Calculated properties

[HSE06@PBE] Cd2SeTe [Cm], +1% biaxial strain in the (001) plane: computed band gap = 1.1 eV